Calculated properties

We ran r2SCAN + a wind-force scattering model on the Ni solute–vacancy exchange jump into a neighboring Ru site of Ru (P6$_{3}$/mmc, No. 194) (2.64 Å hop along (0.33, 0.67, 0.5) in fractional coordinates) (remark: this method missed its lab check; not relaxed in its magnetic state; the calculated sign isn't robust; its sign is often wrong in transition metals) and found that its electron-wind coefficient K, the wind's effective charge times the resistivity (negative if pushed along the electron flow) (current along the jump) is 22 μΩ cm, its electron-wind coefficient K, the wind's effective charge times the resistivity (negative if pushed along the electron flow) (current along c) is 13 μΩ cm and its electron-wind coefficient K, the wind's effective charge times the resistivity (negative if pushed along the electron flow) (current across c) is 39 μΩ cm.